Simulation summary

When diffusion of the Mo self-interstitial along the coincidence interface of tetragonal MoSi2(110) with TiN(001) (matched at 6:12 surface cells, rotated by 1.7°, TiN strained by 2.7% and -3.8%) is calculated with RPBE (remark: the same calculation in r2SCAN missed its lab check; an idealized interface; the defect's lowest form includes an antisite, and might come apart), the ΔE_seg (reference: same defect in bulk MoSi2, negative = segregation favored) is -6.35 eV.